Calculated properties

Crystal	Symmetry	System	Method	Remark	Result
Al (aluminum)	Fm3̄m	Br–vacancy complex, Br next to 12 Al, including the vacancy's formation, Br taken from HBr with release of H2	r²SCAN+rVV10 on rescaled r²SCAN geometries	not checked against measurements	heat of solution without zero-point correction 2.56 eV; heat of solution with the ZPE correction calculated in r2SCAN 2.54 eV
gaseous Hf(SiCl3)(NMe2)3	-	name: tris(dimethylamido)(trichlorosilyl)hafnium	binary-encounter-Bethe (BEB) theory on G0W0 levels//ωB97X-D3(BJ)	not checked against measurements	peak electron-impact TICS 44.4 Å²; electron kinetic energy at the ionisation cross-section peak (E_peak) 70 eV
hexagonal La2O3	P-3m1	Sb on La's site, net spin 1 μB at charge -1 and 0 μB at charge -2, in a metastable form at charge -1	HISS	one charge is never the lowest (negative U); the host also self-traps holes; such values missed their lab check	vertical emission energy for recombination of a valence band hole with the defect in charge state -2 2.73 eV; vertical excitation energy from the VBM to the defect level, initial charge state -1 4.93 eV
Si0.5Ge0.5(100), with OH on each dimer's Si and H on its Ge, on alternate sides of the row	-	etch step (*GeH)(*Si)2Si(OH) + HCl(g) → (*Si)2SiCl(OH) + *GeH2 (HCl breaking the Si-Ge dimer bond), at a site where one Si atom starts bonded to O at 1.66, Si at 2.35, Si at 2.37, Ge at 2.47 Å, 1.22 nm² cell	ωB97M-V//r²SCAN+rVV10	not checked against measurements; one random arrangement of the alloy	E_ads before reaction (negative = bound) -0.42 eV; product energy with respect to the separated reactants -1.22 eV
amorphous Ga-Zn-O with Ga:Zn = 2:1	-	O atom (bonded to 2 Ga and 1 Zn; 2.81 Å from the defect) at an O vacancy (charge +2; the missing O was bonded to 3 Ga; nearest metals Ga at 2.3 Å, Ga at 2.4 Å, Ga at 2.7 Å, Zn at 2.9 Å and Ga at 3.1 Å)	DFT (r2SCAN)	not checked against measurements; a learned potential made the glass; includes a lasting rearrangement of the glass; without the cell's charged background, about 0.2 eV higher per unit of positive charge; with the core hole its sign may differ	initial-state oxygen 1s core-electron binding energy minus its mean value in the film without defects -0.12 eV; O 1s binding energy shift in the initial-state approximation, relative to the same atom without the defect 0.22 eV
(112̄0) face of 4H-SiC terminated by hydrogen	-	neutral S atom on C's site, 1.07 nm² cell	r²SCAN+rVV10	the dopant has lost some of that site's bonds	mean length of the S atom's bonds to the host (in the top atomic layer) 2.19 Å; mean length of the S atom's bonds to the host (in the top atomic layer, without that site's H) 2.15 Å
MgZnO2 (Pmc21) with Cl on 1.56% of the O sites (6.6×10²⁰ cm⁻³)	-	ordered alloy, periodic array of neutral dopants, site beside 2 Mg and 2 Zn, at the undoped r2SCAN lattice, site symmetry m, no spin-orbit coupling	LAK on r²SCAN geometries	not checked against measurements; another form is close in energy, and other methods may prefer it	Fermi level position above the CBM 0.730 eV
breaking of the Si-O bond in Si(OH)F₂-OH with H₂F₃⁻ as the aqueous etching species	-	3 further explicit waters, etchant at 1 mol/L, associative path	PBE0-D3(BJ)/SMD//B3LYP-D4	this method missed its lab check	free energy of the product complex with respect to the isolated reactants at 25 °C -41.9 kJ mol⁻¹
2×1-reconstructed (100) face of silicon with each row consisting of identically oriented NH₂–Si–Si–H dimers	-	band of the Si-N stretch of NH2 bonded to Si (3 modes per cell) at the reacting site before the step N-H* + SiMe3(NMe2) → N-SiMe3* + HNMe2, 1.2 nm² cell	r²SCAN+rVV10	-	lowest harmonic normal-mode frequency within the band 796 cm-1; highest harmonic frequency in the band 810 cm-1
atomic O adsorbed on Al/Co-terminated CoAl(110) precovered with 3.3 Al(CH3) per nm²	-	0.91 nm² cell	rev-vdW-DF2	the program warned about an electronic state	closest O(ads)–Al(surf) contact 1.82 Å; closest O(ads)–Co(surf) contact 1.96 Å
hydrogen interstitial (H_i) in amorphous In-Nb oxide with In:Nb = 5:1	-	mean over sites, Fermi level at the conduction band minimum, against ½H2	DD-PBE0	a learned potential made the glass; not checked against measurements; single trapped electrons weren't searched, and may be lower in hybrids; some of its traps are shallow in r2SCAN, and may ionise in a larger cell	formation energy at charge -1 0.05 eV
the reaction Ir(acac)3* → Ir(CH3C(O)CHC(CH2)O)(acac)2* + H* on Ir(100)	-	acac: acetylacetonate	optB88-vdW//rev-vdW-DF2	the same calculation in rev-vdW-DF2 missed its lab check	reaction barrier measured from the adsorbed reactant 0.75 eV; transition-state energy relative to the gas-phase reactant -2.38 eV
amorphous phase of In-Ga-Zn-O with 1:2:1 cation stoichiometry	-	In atom (with a share of the trapped electrons; neighbours O at 2.16, 2.28 and 2.52 Å; nearest metal Ga at 3.02 Å; 2.48 Å from the defect) at interstitial H (charge -1; as a hydroxyl; nearest metals In at 2.5 Å, Zn at 2.6 Å, In at 2.7 Å, In at 2.7 Å and Zn at 2.8 Å)	DFT (r2SCAN)	a learned potential made the glass; it may ionize in a larger cell; metals trap two of the electrons, and in HSE06 such forms are almost never as stable as charge +1; includes a lasting rearrangement of the glass	defect-induced increase in the s-electron population of the atom's sphere 0.37
hexagonal gallium nitride	-	N–Mn complex (Nᵢ–Mn_{Ga}), charge -1, spin 2, about Cs symmetry, nucleus: Ga with 4 N at 1.89 to 1.96 Å, 3.21 Å from the atom with the most spin, mean of 2 alike	PBEsol on HSE06 geometries	the isotropic part lacks core polarization	⁶⁹Ga isotropic hyperfine coupling 11.1 MHz; ⁶⁹Ga anisotropic hyperfine parameter b (A∥ = a + 2b) 0.51 MHz
Cl_O defect in a-In-Ga-O (In/Ga = 1/2)	-	at an O site originally bonded to Ga at 1.84 Å, Ga at 1.88 Å, In at 2.17 Å	HSE06 (relaxed in HSE06)	a learned potential made the glass; not checked against measurements; one site in one model; may include the glass's own relaxation	Fermi level, counted upwards from the conduction band minimum, at which the ion takes two electrons and parts into a neutral O vacancy and a distant ion (charge +1) 0.57 eV
bare Co(0001)	-	surface Co atom (bonded to 9 Co, and to Cl of the adsorbate; 0.1 Å above the adsorbate-free surface's top heavy atom; one of 4 alike) beside reacted WOCl4 (split into Cl3OW (on Co) and Cl (on Co)), coverage 1.19 per nm²	PBEsol ΔSCF on r²SCAN+rVV10 geometries	its lab check passed, but had no case like this; its calibration, in a metal, may not carry over; other products may be lower; about the mean of a spin-split line	EB(Co 2p3/2) (EF = 0, calibrated to one experimental line) 778.15 eV
perovskite BaTiO3 with 2 Ca for Ba and 2 Zr for Ti in 8 formula units	-	one quasi-random cell, stress-free, space group Cm, pseudocubic axes a ≤ b ≤ c, single domain at 0 K and fixed strain	DFT (LDA)	the same calculation in r2SCAN+rVV10 missed its lab check; seems to include a switch that may be irreversible; the cell is polar, so this may be a frozen ferroelectric's response	εr along b between E = −1 and +1 MV/cm 138; ΔPb at 1 MV/cm (stiffer polarity) 7.32 μC/cm2; energy storage density at 1 MV/cm along b, in the stiffer direction 3.14 J/cm³; induced polarization ΔP at E = 1 MV/cm in the more polarizable sense of b 16.93 μC/cm2; ESD at 1 MV/cm along b (softer bias polarity) 4.71 J/cm³
gaseous WO2(OiPr)2	-	name: diisopropoxodioxotungsten	G0W0@ωB97X-D3(BJ)//ωB97X-D3(BJ)	not checked against measurements	BE of occupied level 7 (levels counted from the highest, degeneracies grouped) 13.3 eV; BE of occupied level 8 (levels counted from the highest, degeneracies grouped) 13.4 eV; BE of occupied level 9 (levels counted from the highest, degeneracies grouped) 13.8 eV; BE of occupied level 10 (levels counted from the highest, degeneracies grouped) 13.9 eV; BE of occupied level 11 (levels counted from the highest, degeneracies grouped) 14.2 eV; BE of occupied level 12 (levels counted from the highest, degeneracies grouped) 14.3 eV
cubic yttria	Ia3̄	Zr–F complex (Zr_{Y}–F_{O}), charge -1, spin 1/2, on the Y site with 6 O at a mean 2.28 Å, about C1 symmetry, nucleus: Y with 6 O at 2.24 to 2.38 Å, 3.71 Å from the atom with the most spin	DD-PBE0 on HSE06 geometries	-	net unpaired spin inside the atomic Voronoi polyhedron 0.133 electrons
ZnF2(110)	-	ligand transfer F* + GeCl4 → Cl* + GeFCl3, which hands Cl to a top Zn atom (originally bonded to 5 F), 1.65 nm² cell	RPBE//r²SCAN+rVV10	not checked against measurements	E_ads before reaction (negative = bound) 0.36 eV; net reaction energy including product desorption, relative to the separated reactants 0.14 eV; final-state energy before desorption, relative to the separated reactants 0.76 eV; E_des of the gaseous product -0.62 eV; overall reaction energy for the lowest-energy surface structure found, separated reactants to separated products 0.01 eV
gaseous [NbCl5]2	-	name: niobium pentachloride dimer	binary-encounter-Bethe (BEB) theory on G0W0 levels//ωB97X-D3(BJ)	not checked against measurements	peak electron-impact TICS 42.9 Å²; electron kinetic energy at the ionisation cross-section peak (E_peak) 69 eV
Mo atom dissolved interstitially in amorphous AlN	-	mean over cells' lowest sites	DFT (r2SCAN)	not checked against measurements; a learned potential made the glass	charge-state transition level (2+/+) referenced to the VBM 0.92 eV; charge-state transition level (+/0) referenced to the VBM 1.76 eV
ZnO (P63mc) with Sr on 1.39% of the Zn sites (5.9×10²⁰ cm⁻³)	-	periodic array of neutral dopants, at the undoped r2SCAN lattice, no spin-orbit coupling	DFT (r2SCAN)	not checked against measurements	cell volume times rms matrix element of the dopant potential between conduction states separated by 0.40 Å⁻¹ and lying 0.54 eV from the band edge 56 eV Å³
α-cristobalite SiO2(101) with 4.9 single silanols per nm²	-	band of the rock of CH3 bonded to Si (mixed with the antisymmetric Si-C stretch of CH3 bonded to Si; the 3rd highest in wavenumber of 3 such; 2 modes per cell) at the reacting site before the step O-SiMe3* + AlMe2(OiPr) → O-AlMe(OiPr)* + SiMe4 (earlier: SiMe3(NMe2) binds at O-H and loses NMe2 as HNMe2), 1.6 nm² cell	rev-vdW-DF2	such values missed their lab check in r2SCAN+rVV10	intensity-weighted ⟨ν̃_harm⟩ 672 cm-1
V_O+H near the SiO₂/4H-SiC polar-face interfaces	-	5.0 Å into the amorphous SiO2 from interface 1, the Si face, (0001), of 4H-SiC against SiO2	TASK	one site in one model; the same calculation in HSE06 missed its lab check	E(+1/0) − EV in terms of the 4H-SiC valence band edge 1.64 eV; E(0/-1) − EV in terms of the 4H-SiC valence band edge 2.78 eV
bare Cu(100)	-	C atom (in CH3; bonded to 3 H, and to 2 Cu of the surface; one of 2 alike) of reacted InMe3 (split into CH3In (on Cu) and 2 × CH3 (on Cu)), coverage 0.99 per nm²	r²SCAN ΔSCF on r²SCAN+rVV10 geometries	its lab check passed, but had no case like this; other products may be lower	EB(C 1s) (EF = 0, calibrated to one experimental line) 283.47 eV
gaseous Hf(CH3NCH2)(N(CH3)2)2Cp	-	-	ωB97X-D3(BJ)	-	total dipole moment 0.84 D
TiB2	P6/mmm	Fe on B's site, rich limits set by the pure elements or spontaneous vacancies, ignoring other compounds	PBEsol on r²SCAN geometries	not checked against measurements; may not be converged with the cell's size	Fe impurity formation energy in the Ti-rich limit, referenced to bulk Fe 3.17 eV; Fe impurity formation energy in the B-rich limit, referenced to bulk Fe 4.87 eV
the second intermediate in the aqueous cleavage of the Si-N bond of Si(NH2)2-NH in the ring Si(NH2)2NH(SiH2NH)3 (a cluster model of silicon nitride) by H3PO4	-	3 further explicit waters, etchant at 1 mol/L, associative path; at this point: adduct	B3LYP-D4/C-PCM	-	Si–N_LG distance (LG: leaving group) 1.870 Å; internuclear separation R(Si–O) of the new bond 1.739 Å; angle between the newly bound group and the leaving group at the reaction center 92 °
β-gallium(III) oxide	-	Zn–Sn complex (Zn_{Ga}–Sn_{Ga}), charge +1, spin 1/2, on the Ga site with 4 O at a mean 1.84 Å and the Ga site with 6 O at a mean 2.00 Å, about Cs symmetry, nucleus: Ga with 6 O at 1.88 to 2.10 Å, 4.36 Å from the atom with the most spin, mean of 2 alike	PBEsol on HSE06 geometries	-	net unpaired spin inside the atomic Voronoi polyhedron 0.000 electrons
amorphous phase of In-Ga-Zn-O with 3:1:2 cation stoichiometry	-	O atom (bonded to 3 In and 1 Zn; 3.29 Å from the defect) at an O vacancy with one H 2.8 Å away (charge -1; as H on metal; the missing O was bonded to 2 In, 1 Ga and 1 Zn; the metals nearest to the vacant site are In at 1.5 Å, In at 2.1 Å, Zn at 2.2 Å, Ga at 2.2 Å and Ga at 3.4 Å)	DFT (r2SCAN)	such values missed their lab check; a learned potential made the glass; metals trap two of the electrons, and in HSE06 such forms are almost never as stable as charge +1	¹⁷O NMR quadrupolar coupling parameter C_Q 2.82 MHz; asymmetry parameter of the nuclear quadrupole interaction 0.42
amorphous Al2O3 with 7.2 F per nm²	-	ligand transfer F* + SiCl2(CH3)2 → Cl* + SiFCl(CH3)2, which hands Cl to a top Al atom (originally bonded to 2 O and 2 F), 1.11 nm² cell	ωB97M-V//r²SCAN+rVV10	not checked against measurements; one patch of a glass that a learned potential made; the surface is metastable, as it has a lower form	energy of the most strongly bound state found relative to the separated reactants -1.29 eV; ΔE_rxn from the most strongly bound state found to the separated products 1.04 eV